{"formula": "AsGaNa(001) surface", "sg": "No. 12", "case": "7.1 Å thick film", "xc": "HSE06", "mean distance to the nearest neighbour [Å]": 2.659, "distance between the film's outermost nuclei [Å]": 4.630, "shortest distance between two atoms [Å]": 2.539}
{"formula": "FeMo2Ta3(110) surface", "sg": "No. 123", "case": "6.7 Å thick film", "xc": "PBEsol", "mean distance to the nearest neighbour [Å]": 2.637, "distance between the film's outermost nuclei [Å]": 4.456, "shortest distance between two atoms [Å]": 2.458}
{"formula": "orthorhombic CaGeO3 perovskite(001) surface", "case": "7.9 Å thick film", "xc": "PBEsol", "mean distance to the nearest neighbour [Å]": 1.942, "distance between the film's outermost nuclei [Å]": 7.188, "shortest distance between two atoms [Å]": 1.760}
{"formula": "CrMn2Si(110) surface", "sg": "No. 225", "case": "3.9 Å thick film", "xc": "PBEsol", "remark": "doubtful", "mean distance to the nearest neighbour [Å]": 2.300, "distance between the film's outermost nuclei [Å]": 2.306, "shortest distance between two atoms [Å]": 2.267}
{"formula": "Sc3Ru2Au", "sg": "P4/mmm", "case": "(110) surface, 9.2 Å film", "xc": "r2SCAN", "mean distance to the nearest neighbour [Å]": 2.710, "distance between the film's outermost nuclei [Å]": 6.990, "shortest distance between two atoms [Å]": 2.600}
{"formula": "RuTaV2(110) surface", "sg": "No. 216", "case": "4.3 Å thick film", "xc": "r2SCAN", "mean distance to the nearest neighbour [Å]": 2.458, "distance between the film's outermost nuclei [Å]": 2.261, "shortest distance between two atoms [Å]": 2.409}
{"formula": "GeSSe", "sg": "No. 14", "case": "nanosheet, N = 2 layers", "xc": "HSE06+D3", "mean distance to the nearest neighbour [Å]": 2.265, "height between the outermost atoms [Å]": 9.680, "mean spacing of the layers [Å]": 6.448}
{"formula": "CaPt2GeSi", "sg": "P4/nmm", "case": "(100) surface, 6.4 Å film", "xc": "r2SCAN", "mean distance to the nearest neighbour [Å]": 2.551, "distance between the film's outermost nuclei [Å]": 4.664, "shortest distance between two atoms [Å]": 2.326}
{"formula": "In4GaTe5", "sg": "Immm", "case": "(010) surface, 9.2 Å film", "xc": "r2SCAN", "mean distance to the nearest neighbour [Å]": 3.040, "distance between the film's outermost nuclei [Å]": 6.561, "shortest distance between two atoms [Å]": 2.919}
{"formula": "As2Cd2KRb(11-20) surface", "sg": "No. 164", "case": "9.0 Å thick film", "xc": "HSE06", "mean distance to the nearest neighbour [Å]": 2.828, "distance between the film's outermost nuclei [Å]": 7.484, "shortest distance between two atoms [Å]": 2.481}
{"formula": "ordered FrBr0.4I0.6(110) surface", "sg": "No. 12", "case": "5.1 Å thick film", "xc": "HSE06", "mean distance to the nearest neighbour [Å]": 3.646, "distance between the film's outermost nuclei [Å]": 3.438, "shortest distance between two atoms [Å]": 3.519}
{"formula": "Ni5V", "case": "film, in (110) orientation,, slab thickness ca. 9 Å, Miller indices {311} in the underlying cubic lattice, Pd substitution at the outermost Ni positions", "xc": "PBEsol", "mean distance to the nearest neighbour [Å]": 2.417, "height between the outermost atoms [Å]": 8.705, "distance from a replaced site to the nearest atom of the rest of the film [Å]": 2.455}
{"formula": "RbCdInCl6", "sg": "P312", "case": "(11-20) surface, 13.3 Å film", "xc": "r2SCAN", "mean distance to the nearest neighbour [Å]": 2.579, "distance between the film's outermost nuclei [Å]": 12.70, "shortest distance between two atoms [Å]": 2.358}
{"formula": "CdS3Zn2(10-10) surface", "sg": "No. 157", "case": "5.8 Å thick film", "xc": "HSE06", "mean distance to the nearest neighbour [Å]": 2.324, "distance between the film's outermost nuclei [Å]": 4.058, "shortest distance between two atoms [Å]": 2.259}
{"formula": "V4W5(010) surface", "sg": "No. 12", "case": "6.5 Å thick film", "xc": "r2SCAN", "mean distance to the nearest neighbour [Å]": 2.620, "distance between the film's outermost nuclei [Å]": 4.307, "shortest distance between two atoms [Å]": 2.598}
{"formula": "Ce2SeF4", "sg": "R-3m", "case": "(10-11) surface, 10.5 Å film", "xc": "PBEsol", "mean distance to the nearest neighbour [Å]": 2.462, "distance between the film's outermost nuclei [Å]": 9.922, "shortest distance between two atoms [Å]": 2.307}
{"formula": "Rb2GeBr2I2", "sg": "I4/mmm", "case": "(001) surface, 9.1 Å film", "xc": "HSE06", "mean distance to the nearest neighbour [Å]": 3.099, "distance between the film's outermost nuclei [Å]": 6.040, "shortest distance between two atoms [Å]": 2.762}
{"formula": "GeLa3S2(010) surface", "sg": "No. 71", "case": "8.9 Å thick film", "xc": "r2SCAN", "mean distance to the nearest neighbour [Å]": 2.950, "distance between the film's outermost nuclei [Å]": 6.079, "shortest distance between two atoms [Å]": 2.885}
{"formula": "GaLaPd(10-10) surface", "sg": "No. 189", "case": "6.2 Å thick film", "xc": "r2SCAN", "mean distance to the nearest neighbour [Å]": 2.742, "distance between the film's outermost nuclei [Å]": 4.975, "shortest distance between two atoms [Å]": 2.643}
{"formula": "RhSrZn(100) surface", "sg": "No. 129", "case": "6.7 Å thick film", "xc": "r2SCAN", "mean distance to the nearest neighbour [Å]": 2.649, "distance between the film's outermost nuclei [Å]": 4.822, "shortest distance between two atoms [Å]": 2.442}
{"formula": "MgTi3O6", "sg": "R-3", "case": "(11-20) surface, 7.7 Å film", "xc": "HSE06", "mean distance to the nearest neighbour [Å]": 1.906, "distance between the film's outermost nuclei [Å]": 7.004, "shortest distance between two atoms [Å]": 1.711}
{"formula": "LaMnP2Ru(100) surface", "sg": "No. 119", "case": "8.0 Å thick film", "xc": "PBEsol", "mean distance to the nearest neighbour [Å]": 2.383, "distance between the film's outermost nuclei [Å]": 6.419, "shortest distance between two atoms [Å]": 2.212}
{"formula": "La3STe2(11-20) surface", "sg": "No. 164", "case": "8.6 Å thick film", "xc": "r2SCAN", "mean distance to the nearest neighbour [Å]": 3.015, "distance between the film's outermost nuclei [Å]": 7.050, "shortest distance between two atoms [Å]": 2.819}
{"formula": "Ba2Ni2Rh(11-20) surface", "sg": "No. 166", "case": "8.5 Å thick film", "xc": "PBEsol", "mean distance to the nearest neighbour [Å]": 2.518, "distance between the film's outermost nuclei [Å]": 7.043, "shortest distance between two atoms [Å]": 2.395}
{"formula": "half-Heusler TaCoSn", "sg": "F-43m", "case": "(110) surface, 10.4 Å film", "xc": "r2SCAN", "mean distance to the nearest neighbour [Å]": 2.491, "distance between the film's outermost nuclei [Å]": 8.831, "shortest distance between two atoms [Å]": 2.394}
{"formula": "C2Hf4InZn(11-20) surface", "sg": "No. 187", "case": "8.2 Å thick film", "xc": "r2SCAN", "mean distance to the nearest neighbour [Å]": 2.329, "distance between the film's outermost nuclei [Å]": 6.517, "shortest distance between two atoms [Å]": 2.125}
{"formula": "SrAuZnSi2", "sg": "I-4m2", "case": "(100) surface, 8.5 Å film", "xc": "r2SCAN", "mean distance to the nearest neighbour [Å]": 2.602, "distance between the film's outermost nuclei [Å]": 6.652, "shortest distance between two atoms [Å]": 2.376}
{"formula": "Ir2SiZr(001) surface", "sg": "No. 63", "case": "6.9 Å thick film", "xc": "r2SCAN", "mean distance to the nearest neighbour [Å]": 2.392, "distance between the film's outermost nuclei [Å]": 5.860, "shortest distance between two atoms [Å]": 2.263}
{"formula": "Mn4NbP2(100) surface", "sg": "No. 136", "case": "6.7 Å thick film", "xc": "PBEsol", "remark": "doubtful", "mean distance to the nearest neighbour [Å]": 2.338, "distance between the film's outermost nuclei [Å]": 6.059, "shortest distance between two atoms [Å]": 2.251}
{"formula": "In2LaMgPd4(11-20) surface", "sg": "No. 166", "case": "4.5 Å thick film", "xc": "r2SCAN", "mean distance to the nearest neighbour [Å]": 2.675, "distance between the film's outermost nuclei [Å]": 3.059, "shortest distance between two atoms [Å]": 2.576}
{"formula": "Ga6Ti5V(001) surface", "sg": "No. 71", "case": "11.7 Å thick film", "xc": "r2SCAN", "mean distance to the nearest neighbour [Å]": 2.731, "distance between the film's outermost nuclei [Å]": 9.820, "shortest distance between two atoms [Å]": 2.687}
{"formula": "Au2InPd(100) surface", "sg": "No. 119", "case": "10.3 Å thick film", "xc": "r2SCAN", "mean distance to the nearest neighbour [Å]": 2.838, "distance between the film's outermost nuclei [Å]": 8.559, "shortest distance between two atoms [Å]": 2.774}